First-principles data

## Rb6TaNbSe6Te2 [Cm]
PET-OMAD-S+D3(BJ) (machine-learned potential) results
heat of formation: -1.0 eV/atom

## SrRu2SiP [I4mm, no. 107]
optB86b-vdW results
remark: doubtful: it includes the strain energy of another functional's geometry
heat of formation: -0.8 eV/atom